Simulation summary

orthorhombic MnNb5 (space group Cmmm); HSE12+SOC (remark: doubtful: it relaxed to a cell whose proportions differ from the given one's by over 8%); electronic density of states near the Fermi level (within about 0.2 eV) 0.677 states/eV per atom
trigonal Ba3P2O2Se6 (space group P-3m1), (0001)-plane biaxial strain: +0.75%; HSE06 hybrid DFT; theoretical band gap 2.0 eV
B19 PtTi (space group Pmma), +2% (001) biaxial strain, out-of-plane dimension fixed; r2SCAN meta-GGA; mean nearest-neighbour distance 2.751 Å; distance from titanium to the closest atom in its first coordination shell 2.751 Å; longest Ti–X distance (X = first-shell neighbor) 3.060 Å
cubic CuBC4N4 (space group P-43m), (001)-plane biaxial strain: -0.8%; r2SCAN+D4; average volume per atom 15 Å3/atom